Q: What does PBEsol give for Sn2SiGeTe8 (space group Imm2)?
A: The average DOS within approximately ±0.4 eV of the Fermi level is 0.550 states/eV per atom.

Task: estimate the LDA result for NbTiSi4 (space group C2/m) (+1.5% biaxial strain in the (001) plane, other dimensions held).
Answer: average DOS within approximately ±0.4 eV of the Fermi level 0.412 states/eV per atom, strain-induced change in total energy 6.266 meV per atom and mean in-plane normal stress in the tension-positive convention 4.793 GPa

Task: estimate the LDA result for trigonal Ru$_4$Ir$_3$ (space group P3m1) (uniaxial [11$\bar{2}$0] strain of -1.5%).
Answer: average DOS within approximately ±0.4 eV of the Fermi level 0.871 states/eV per atom

Task: estimate the PBE result for monoclinic ordered Ta$_{0.5}$Nb$_{0.5}$C (space group Cm).
Answer: average DOS within approximately ±0.4 eV of the Fermi level 0.330 states/eV per atom

Task: estimate the revTPSS result for trigonal TiTa$_2$WCo$_8$ (space group P3m1).
Answer: average DOS within approximately ±0.4 eV of the Fermi level 1.376 states/eV per atom, DOS spin polarization near E$_F$ -11.95 % and maximum site-projected spin moment 0.936 Bohr magnetons

Task: estimate the PBE result for monoclinic HfTi$_3$Ge$_2$Si$_6$ (space group P2) (P = 6 GPa).
Answer: average DOS within approximately ±0.4 eV of the Fermi level 0.348 states/eV per atom

Task: estimate the r²SCAN result for InGe2TaTe8 (space group Cm) (+1.5% uniaxial strain along [010]).
Answer: average DOS within approximately ±0.4 eV of the Fermi level 0.253 states/eV per atom

Task: estimate the GFN1-xTB (tight binding) result for InB6As7 (space group Fmm2).
Answer: average DOS within approximately ±0.4 eV of the Fermi level 0.084 states/eV per atom

Task: estimate the PBEsol result for hexagonal CaPb$_2$ (space group P6$_3$/mmc).
Answer: average DOS within approximately ±0.4 eV of the Fermi level 0.458 states/eV per atom and maximum zone-centre phonon frequency ω$_{max}$ of the modelled cell 183.0 cm⁻¹

Q: What does PBE+D3(BJ) give for trigonal Zr$_2$Pt$_3$S$_2$Se$_8$ (space group P$\bar{3}$m1)?
A: The average DOS within approximately ±0.4 eV of the Fermi level is 0.193 states/eV per atom.

Q: What does GFN1-xTB (tight binding) give for trigonal ordered NbS$_{1.25}$Se$_{0.75}$ (space group P3m1) ((0001) in-plane biaxial strain of +1%)?
A: The average DOS within approximately ±0.4 eV of the Fermi level is 1.045 states/eV per atom, the strain-induced change in total energy is 1.449 meV per atom and the mean in-plane normal stress in the tension-positive convention is 1.025 GPa.

Q: What does LDA give for hexagonal MgRh$_6$P$_4$ (space group P$\bar{6}$m2) ((0001) in-plane biaxial strain of +1%)?
A: The average DOS within approximately ±0.4 eV of the Fermi level is 0.455 states/eV per atom.

Task: estimate the r2SCAN+rVV10 result for monoclinic IrPt$_7$Si$_8$ (space group Pm).
Answer: average DOS within approximately ±0.4 eV of the Fermi level 0.221 states/eV per atom

Q: What does PBE give for trigonal MnFe$_2$Ni$_9$ (space group P$\bar{3}$m1) ((0001) in-plane biaxial strain of +1.5%)?
A: The average DOS within approximately ±0.4 eV of the Fermi level is 0.842 states/eV per atom, the DOS spin polarization near E$_F$ is -43.42 %, the maximum site-projected spin moment is 3.362 Bohr magnetons, the strain-induced change in total energy is 6.036 meV per atom and the mean in-plane normal stress in the tension-positive convention is 5.500 GPa.

Q: What does PBE give for monoclinic CoPt$_3$Ni$_4$Si$_8$ (space group Pm)?
A: The average DOS within approximately ±0.4 eV of the Fermi level is 0.296 states/eV per atom.

Task: estimate the PBEsol result for orthorhombic MnNiP (space group Pnma).
Answer: average DOS within approximately ±0.4 eV of the Fermi level 0.584 states/eV per atom, DOS spin polarization near E$_F$ -46.34 % and maximum site-projected spin moment 2.241 Bohr magnetons

Task: estimate the PBE result for HfMgZn4 (space group Pmma) (+0.75% biaxial strain in the (001) plane).
Answer: average DOS within approximately ±0.4 eV of the Fermi level 0.493 states/eV per atom, strain-induced change in total energy 0.844 meV per atom and mean in-plane normal stress in the tension-positive convention 1.188 GPa

Q: What does rev-vdW-DF2 give for orthorhombic FeSe (space group Cmme) (P = 4 GPa)?
A: The average DOS within approximately ±0.4 eV of the Fermi level is 0.677 states/eV per atom and the maximum site-projected spin moment is 1.207 Bohr magnetons.

Q: What does PBE give for tetragonal BaSr$_2$Nb$_3$O$_9$ (space group P4/mmm) (remark: doubtful)?
A: The average DOS within approximately ±0.4 eV of the Fermi level is 0.243 states/eV per atom.

Task: estimate the r2SCAN+rVV10 result for Pt2SSe3 (space group Pm) (remark: doubtful).
Answer: average DOS within approximately ±0.4 eV of the Fermi level 0.178 states/eV per atom

Task: estimate the PBEsol result for hexagonal HfZrVRe$_3$ (space group P6$_3$mc).
Answer: average DOS within approximately ±0.4 eV of the Fermi level 0.793 states/eV per atom

Task: estimate the SCAN result for monoclinic Ta$_4$NbCr$_3$C$_4$ (space group Pm).
Answer: average DOS within approximately ±0.4 eV of the Fermi level 0.520 states/eV per atom

Task: estimate the LDA result for trigonal SnPd$_4$Te$_5$Se$_5$ (space group P3m1) (uniaxial [1$\bar{1}$00] strain of -2.25%).
Answer: average DOS within approximately ±0.4 eV of the Fermi level 0.494 states/eV per atom

Q: What does rVV10 give for trigonal AlB$_2$N$_3$ (space group P3m1) (remark: doubtful: the average over energy may be far from the value at the Fermi level itself, and can even change the other way)?
A: The average DOS within approximately ±0.4 eV of the Fermi level is 0.182 states/eV per atom.